formula  system  method  remark  E_rel (q = -2, from the q = -1 geometry) [eV]  mean number of phonons emitted (Huang–Rhys factor) on relaxing in charge state -2 from the charge -1 geometry
monoclinic hafnium(IV) oxide  interstitial B atom (B_i), spin state with total moment 0 μB for defect charge -1 and 1 μB for defect charge -2  DD-r2SCAN  a lower electronic state was found; one charge is never the lowest (negative U); from an extrapolated curve; such values missed their lab check  1.48  39